Calculated properties

r2SCAN meta-GGA predicts that RbSm2CuS4 (Cmcm) (at 600 K) has a cubic anharmonicity of the forces at classical thermal amplitudes as a percentage of the harmonic term of 29, a four-phonon share of heat-carrying phonon scattering in per cent of 20 and a percentage of lattice thermal conductivity from wave-like tunnelling of 16.
r2SCAN meta-GGA predicts that monoclinic BeLuRbF6 (P2_1/m) (at a temperature of 600 K) has a cubic anharmonicity of the forces at classical thermal amplitudes as a percentage of the harmonic term of 26, a four-phonon share of heat-carrying phonon scattering in per cent of 22 and a percentage of lattice thermal conductivity from wave-like tunnelling of 35.
r2SCAN+rVV10 predicts that Sr2AlGeP (P21/m) (at 600 K) has a cubic anharmonicity of the forces at classical thermal amplitudes as a percentage of the harmonic term of 27, a four-phonon share of heat-carrying phonon scattering in per cent of 16 and a percentage of lattice thermal conductivity from wave-like tunnelling of 11.
r2SCAN meta-GGA gives tetragonal ZnCaAsF (P4/nmm) (at a temperature of 300 K) a cubic anharmonicity of the forces at classical thermal amplitudes as a percentage of the harmonic term of 22, a four-phonon share of heat-carrying phonon scattering in per cent of 10 and a percentage of lattice thermal conductivity from wave-like tunnelling of 5.